Simulation summary

MgCsH₃ [R-3m] by DD-r2SCANH with spin-orbit coupling -> DD-r2SCANH minimum direct gap minus fundamental gap 0.59 eV